{"formula": "NbIrAuZn", "sg": "P4mm", "xc": "DFT (r2SCAN)", "states at the Fermi level [per eV per atom]": 0.43}